GeSi7 [Pmm2], under +3% shear between [100] and [010] by DFT-r2SCAN => reciprocal of the direction-averaged inverse hole effective mass 0.199 mₑ, strain energy 2.993 meV/atom, shearing stress 1.563 GPa
AlF3 [Pm-3m], (001) in-plane biaxial strain of +1% by DFT (LDA) (remark: doubtful) => reciprocal of the direction-averaged inverse hole effective mass 2.204 mₑ
Cu2PbGeS4 [I-4], (001) in-plane biaxial strain of -2.4% by DFT-PBEsol => reciprocal of the direction-averaged inverse hole effective mass 0.845 mₑ, strain energy 4.596 meV/atom, average in-plane stress (tensile positive) -1.494 GPa
GaAl2As2P [Cm] by AM05 => reciprocal of the direction-averaged inverse hole effective mass 0.216 mₑ
AlSiGeTaO8 [I-4m2] by DFT (LDA) (remark: doubtful) => reciprocal of the direction-averaged inverse hole effective mass 1.396 mₑ
YIn2Ga9N12 [P1], +3% biaxial strain in the (010) plane, other dimensions held by DFT-PBE (remark: doubtful) => reciprocal of the direction-averaged inverse hole effective mass 0.321 mₑ
W2MoO9 [Cmmm] by DFT-PBE (remark: doubtful: the gap is so narrow that the bands may be inverted) => reciprocal of the direction-averaged inverse hole effective mass 1.895 mₑ
KNbO3 [P4mm], -2.25% strain applied along the [110] axis by DFT-r2SCAN (remark: doubtful: two programs disagree under PBEsol) => reciprocal of the direction-averaged inverse hole effective mass 1.488 mₑ
AgCuS [Pnma], +1.5% uniaxial strain along [010], other dimensions held by WC => reciprocal of the direction-averaged inverse hole effective mass 0.701 mₑ
LiAsF6 [R-3], (10-10) in-plane biaxial strain of +3% by DFT-PBE (remark: doubtful) => reciprocal of the direction-averaged inverse hole effective mass 8.617 mₑ
Ca4PSbO [I4mm], +1.6% biaxial strain in the (001) plane, other dimensions held by DFT-PBEsol => reciprocal of the direction-averaged inverse hole effective mass 0.330 mₑ, strain energy 5.248 meV/atom, average in-plane stress (tensile positive) 2.177 GPa
Zn2GaSc3O8 [Cm], at the lattice parameters of Zn2GaAl3O8 by DFT (LDA) => reciprocal of the direction-averaged inverse hole effective mass 1.315 mₑ
Ge8SSe7 [Pm], +3% biaxial strain in the (001) plane by LAK => reciprocal of the direction-averaged inverse hole effective mass 0.503 mₑ
Al5P2As3 [Imm2] by r2SCAN+D3(BJ) => reciprocal of the direction-averaged inverse hole effective mass 0.355 mₑ
ZnSn3O4 [P4mm] by rev-vdW-DF2 => reciprocal of the direction-averaged inverse hole effective mass 0.902 mₑ
CdZnTe2 [Cm], (001) in-plane biaxial strain of -3% by GLLB-SC => reciprocal of the direction-averaged inverse hole effective mass 0.271 mₑ
PbSnO2, sheet, +3.2% biaxial strain in its plane by WC => reciprocal of the direction-averaged inverse hole effective mass 2.787 mₑ, strain energy 13.94 meV/atom, mean in-plane 2D stress (positive = tensile) 1.692 N/m
Sc3YAl2N6 [C2/m] by DFT-PBEsol => reciprocal of the direction-averaged inverse hole effective mass 0.356 mₑ, shear modulus (VRH average) 138.9 GPa, Young's modulus (Voigt–Reuss–Hill average) 339.4 GPa
Mg5ZnS6 [C2/m], +2% strain applied along the [100] axis by WC => reciprocal of the direction-averaged inverse hole effective mass 0.689 mₑ, strain energy 2.716 meV/atom, uniaxial normal stress (compression negative) 2.481 GPa
cubic double perovskite Sr2GaSbO6, (110) in-plane biaxial strain of +1% by DFT-PBEsol (remark: doubtful) => reciprocal of the direction-averaged inverse hole effective mass 0.964 mₑ
W2Mo2S7Se [P3m1], (0001) in-plane biaxial strain of +1% by GFN1-xTB (tight binding) (remark: doubtful: it relaxed to a cell whose proportions differ from the given one's by over 8%) => reciprocal of the direction-averaged inverse hole effective mass 0.745 mₑ, strain energy 2.267 meV/atom, average in-plane stress (tensile positive) 2.021 GPa
WMoSeTe2S [P3m1], (0001) plane strained biaxially by +1.5%, remaining dimensions unchanged by DFT-r2SCAN => reciprocal of the direction-averaged inverse hole effective mass 0.909 mₑ
MgZnSSe [P3m1], (0001) in-plane biaxial strain of +1.5% by DFT-PBEsol => reciprocal of the direction-averaged inverse hole effective mass 0.491 mₑ
La2YLuO6 [P3m1] by DFT-PBE (remark: doubtful) => reciprocal of the direction-averaged inverse hole effective mass 3.972 mₑ
PtTe2, nanosheet, uniaxial ε = +2.25% along the shortest lattice translation by DFT-PBE => reciprocal of the direction-averaged inverse hole effective mass 0.504 mₑ, strain energy 4.064 meV/atom, uniaxial stress (tension positive) 1.315 N/m
HgCd4Te5 [I-4] by LAK => reciprocal of the direction-averaged inverse hole effective mass 0.180 mₑ
MgCd2Zn2S5 [R3m], at a pressure of 6 GPa by mBJ => reciprocal of the direction-averaged inverse hole effective mass 0.722 mₑ
MgZn2O3 [Cmc21], +2% biaxial strain in the (010) plane by DFT-PBE (remark: doubtful) => reciprocal of the direction-averaged inverse hole effective mass 0.768 mₑ
SiGe [Pmm2], (001) plane strained biaxially by +3%, remaining dimensions unchanged by DFT-PBE (remark: doubtful: the gap is so narrow that the bands may be inverted) => reciprocal of the direction-averaged inverse hole effective mass 0.102 mₑ
Pb2AlNbO6 [P4/mmm] by DFT-PBE => reciprocal of the direction-averaged inverse hole effective mass 0.476 mₑ
B3Sb2As [Imm2], (001) in-plane biaxial strain of -1.5% by TASK => reciprocal of the direction-averaged inverse hole effective mass 0.180 mₑ
cubic NaTaO3 [Pm-3m], (001) in-plane biaxial strain of +1% by DFT-PBEsol (remark: doubtful) => reciprocal of the direction-averaged inverse hole effective mass 1.602 mₑ